DFT results

- a-InGaZnO4 at a low density of 4.75 g/cm³, Ga atom (bonded to 4 O; 3.32 Å from the defect) at an O vacancy (charge 0; the missing O was bonded to 1 In and 2 Zn; nearest metals In at 2.0 Å, Zn at 2.2 Å, Zn at 2.6 Å, Ga at 3.1 Å and Ga at 3.3 Å): LAK on r²SCAN geometries (remark: such values missed their lab check; a learned potential made the glass; includes a lasting rearrangement of the glass) quadrupole coupling C_Q of ⁷¹Ga 18.5 MHz